Compound, Case, Functional, Remark, Result
In-Zn-O in the amorphous phase (In:Zn at. ratio 1:3), "O atom (bonded to 1 In and 3 Zn; 3.17 Å from the defect) at an O vacancy holding one H (charge -1; as H on metal; the missing O was bonded to 2 In and 2 Zn; nearest metals Zn at 2.1 Å, In at 2.2 Å, In at 2.3 Å, Zn at 2.8 Å and Zn at 3.0 Å)", HSE06 on r²SCAN geometries, "such values missed their lab check; a learned potential made the glass; it may ionize in a larger cell; metals trap two of the electrons, and in HSE06 such forms are almost never as stable as charge +1; the sign means little, as η is near 1", C_Q(¹⁷O) 2.35 MHz
hydroxyl-terminated m-HfO2(-111) with 2.3 terminal and 2.3 bridging OH groups per nm², "etch step *Hf + *OH + HF(g) + HF(g) → *Hf-F + HF(g) + H2O(g) (HF turning OH into H2O, with a second HF as the proton's relay), simulation cell with a 1.31 nm² cross-section parallel to the surface", RPBE//r²SCAN+rVV10, not checked against measurements; a better way to the gas may need less, desorption energy (E_des) of both product molecules 1.09 eV
diamond (C), "B_C-Si_C, charge 0, spin 1/2, about C3v symmetry, nucleus: C with 3 C at 1.52 to 1.53 Å and 1 Si at 1.73 Å, 2.9 Å from the atom with the most spin, mean of 3 alike", r²SCAN on HSE06 geometries, in a test radical the isotropic part was over 25% off the all-electron value, isotropic ¹³C hyperfine coupling constant 6.79 MHz; ¹³C anisotropic hyperfine parameter b (A∥ = a + 2b) 3.46 MHz
"Ge(100)-(2×1), with one OH and one H on each dimer, and every OH on the same side of the row", "band of the symmetric C-H stretch of CH3 bonded to C (3 modes per cell) at the reacting site after the step O-H* + Hf(NEtMe)4 → O-Hf(NEtMe)3* + HNEtMe, 1.3 nm² cell", r²SCAN+rVV10, not checked against measurements; the product may have lower forms, IR band intensity per simulation cell (electric field along the surface normal) 9.0 km/mol